With r²SCAN, we obtain for W3Ti2Ta3 [Immm, #71] an average volume per atom of 16.8 Å3/atom. With GGA-PBEsol, we obtain for Sn2MgCaP4 [I-4, #82] an average volume per atom of 26.6 Å3/atom. Calculations on CoHf6Te2 [P-62m, #189] with DFT-LDA yield an average volume per atom of 19.3 Å3/atom. Calculations on Cd2Mg2S2TeSe [P4/mmm, #123] with GGA-PBEsol yield an average volume per atom of 21.6 Å3/atom. Calculations on BiPd9Fe2 [P4/mmm, #123] with GGA-PBEsol yield an average volume per atom of 15.0 Å3/atom. With HSE, we obtain for Pd2AsTe3 [P-3m1, #164] an average volume per atom of 23.0 Å3/atom. Calculations on GeWS2Se2 [C2/m, #12] with r2SCAN+rVV10 yield an average volume per atom of 21.4 Å3/atom. Calculations on Al3ZnCo4 [P4/mmm, #123] with r²SCAN yield an average volume per atom of 11.3 Å3/atom. With SCAN+rVV10, we obtain for VMo2Si2 [P4/mbm, #127] an average volume per atom of 13.7 Å3/atom. With GGA-PBEsol, we obtain for CuKRb2Cs2As2 [R-3m, #166] an average volume per atom of 34.7 Å3/atom. With r2SCAN+rVV10, we obtain for GaBN2 [Pmma] an average volume per atom of 11.6 Å3/atom. With r²SCAN, we obtain for Sn8PtCo [C222, #21] an average volume per atom of 22.9 Å3/atom.